- low-density amorphous structure of InGaZnO4 at 5.53 grams per cubic centimetre, Zn atom (bonded to 4 O and 1 H; to 4 O without the defect; 2.18 Å from the defect) at interstitial H (charge -1; as H on metal; nearest metals In at 1.9 Å, In at 2.0 Å, Zn at 2.2 Å, Ga at 3.2 Å and Zn at 3.3 Å): LAK on r2SCAN geometries (remark: such values missed their lab check; a learned potential made the glass; usually not the lowest form at this charge) nuclear quadrupole coupling constant C_Q of ⁶⁷Zn -17.1 MHz